- indium sulphide (In<sub>2</sub>S<sub>3</sub>) (R-3, No. 148): r2SCAN E above hull 43 meV/atom, cohesive energy of the solid 3.46 eV atom⁻¹, mass per unit volume 4.68 g/cm³; vs measured: In2S3 (I41/amd): cohesive energy 3.45 eV per atom (heats of formation); In2S3 (β, I41/amd): density 4.63 g/cm³ (300 K)
- Ag<sub>3</sub>Zn<sub>3</sub>In (P6<sub>3</sub>/m, No. 176): r2SCAN Re ε<sub>r</sub> at 633 nm wavelength -11, imaginary relative permittivity (2nk) at 633 nm 21
- GaSnON (Pca21): r²SCAN+rVV10 in-plane effective electron mass m*<sub>e</sub>,∥ 0.63 m0, n-type DOS effective mass 0.89 m0, effective density of states in the conduction band at room temperature 2.1e+19 cm^-3, energy difference between the first and second conduction bands 0.23 eV, m<sub>h</sub>* 0.74 m0, in-plane effective mass of holes 2.6 m0
- Tb<sub>4</sub>OsBr<sub>4</sub> (C2/c, No. 15): r²SCAN+rVV10 average electron effective mass 2.60 m0
- HfNiBC (P4/nmm): r2SCAN L* value 75, a* coordinate in CIELAB color space 4, color parameter b* 3, C* 5
- La<sub>5</sub>Au<sub>2</sub>In (I4/mcm, No. 140): r2SCAN DOS(E<sub>F</sub>) 0.96 per eV per atom
- RuMo<sub>2</sub>Se<sub>4</sub> (P-1, No. 2): r2SCAN C11 131 GPa, C12 9.6 GPa, C13 7.2 GPa, C22 132 GPa, C23 4.5 GPa, C33 126 GPa
- BaSrTaN<sub>3</sub> (C2/c, No. 15): r2SCAN hydrostatic pressure coefficient of the energy gap -14.2 meV/GPa, computed V(dE_g/dV) 1.30 eV, computed derivative of the smallest direct gap with respect to ln V 1.30 eV, K 91.9 GPa
- AgMgCr<sub>4</sub>Se<sub>8</sub> (F-43m, No. 216): r²SCAN + spin-orbit coupling spin magnetization 0.43 T
- Y<sub>6</sub>Zn<sub>5</sub> (Immm, No. 71): r2SCAN K 56.0 GPa
- C<sub>22</sub>H<sub>24</sub>Cl<sub>2</sub>Cu<sub>2</sub>F<sub>2</sub>N<sub>4</sub>O<sub>12</sub> (P-1, No. 2): r²SCAN+rVV10 mean atomic volume 9.3 Å³/atom
- parageorgbokiite (Cu<sub>5</sub>O<sub>2</sub>(SeO<sub>3</sub>)<sub>2</sub>Cl<sub>2</sub>): r²SCAN+U E above hull 0.0 meV/atom, mass per unit volume 4.62 g/cm³
- FeCo<sub>2</sub>Ir (P4/mmm, No. 123): r2SCAN abs(m<sub>spin</sub>) on Fe (SOC) 3.16 μ_B, abs(m<sub>spin</sub>) on Co (SOC) 2.10 μ_B, abs(m<sub>spin</sub>) on Ir (SOC) 0.80 μ_B, total spin moment (SOC included) 7.89 μB per formula unit
- Hf<sub>3</sub>O (P6<sub>3</sub>22, No. 182): r2SCAN DOS(E<sub>F</sub>) 0.54 per eV per atom
- Yb<sub>2</sub>IrGe<sub>2</sub> (C2/m, No. 12): r2SCAN L* value 72, a* coordinate in CIELAB color space 4, color parameter b* 2, C* 4
- Y<sub>2</sub>MnPt<sub>9</sub> (P4/mmm, No. 123): r2SCAN intraband plasma frequency 4.31 eV, square root of the mean-square Fermi velocity 3.87 ×10⁵ m/s, ρλ 11.9 ×10⁻¹⁶ Ω m², min. plasma freq. 3.49 eV, largest principal value of ω<sub>p</sub> 4.67 eV, ρ × λ (best axis) 10.2 ×10⁻¹⁶ Ω m²
- Zr<sub>8</sub>Ni<sub>3</sub>Ag (P4/mmm, No. 123): r2SCAN ΔH<sub>f</sub> -0.21 eV atom⁻¹
- HgN<sub>2</sub>F<sub>2</sub> (C2/m, No. 12): HSE06 computed energy gap 3.88 eV
- Sr2Pd3CuGe4 (P-4m2): r2SCAN L* value 85, a* coordinate in CIELAB color space -4, color parameter b* 20, C* 20
- Pr<sub>2</sub>GeBr<sub>2</sub> (P-3m1, No. 164): HSE06 (remark: 4f levels left out) computed energy gap 0.43 eV
- NiZr<sub>2</sub>S<sub>4</sub> (Fd-3m, No. 227): r2SCAN mean Bader atomic volume of nickel 13.4 Å^3, mean Bader atomic volume of zirconium 12.8 Å^3, mean Bader atomic volume of sulfur 24.3 Å^3
- C12H22O4Pb (P-1): r²SCAN+rVV10 computed minimum vertical gap between the valence and conduction bands 4.76 eV, computed band gap with SOC 4.35 eV
- Ca<sub>3</sub>MgZn<sub>3</sub> (P2<sub>1</sub>/m, No. 11): r2SCAN interband imaginary permittivity ε″ at 3 eV 3.3, interband imaginary permittivity ε″ at 5 eV 4.2
- La<sub>3</sub>Y (Cmmm, No. 65): r2SCAN principal EFG component V<sub>zz</sub> at the Y site -1.76 ×10²¹ V/m², η<sub>Q</sub>(Y) 0.02